Simulation summary

- Na3Ba2Th3F18 (Im-3m), (110) surface: DFT (r2SCAN) (remark: may be polar) surface energy 0.7 J/m²
- orthorhombic Ta₃Co₃GaSiAs (C222₁, No. 20), (0 1 1)-oriented surface, spin-paired calculation: DFT (r2SCAN) surface energy 2.8 J/m²